compound  space group  system  method  net magnetic moment μ [Bohr magnetons per atom]
CoNi2  P-3m1  -  GGA-PBEsol  0.98
2H-VS2  P63/mmc  sheet, 1 layer  rev-vdW-DF2  0.30
(100) MnVO4 surface  Cmmm  6.3 Å slab  GGA-PBEsol  0.60
(100) D022 vanadium trialuminide surface  -  7.5 Å slab  GGA-PBE  0.14
(110) B2 CoFe surface  Pm-3m  10.1 Å slab  GGA-PBE  2.25
CrNbSe4  Pmn21  -  LDA  0.39
cesium nickel trichloride  P63/mmc  -  GGA-PBEsol  0.40
Co3Cu2  C2/m  (001) surface, 7.9 Å film  GGA-PBE  0.99
CoCu2  -  film, in (0001) orientation,, t_film ≈ 13 Å, surface ∥ parent {111}_cubic, outermost Cu → Au  LDA  0.55
NiGaS2Br2  -  isolated sheet  r²SCAN  0.04
(001) bcc elemental iron surface  Im-3m  18.4 Å slab  LDA (VWN)  2.32
PtFeCo6  Fm-3m  -  revPBE  1.61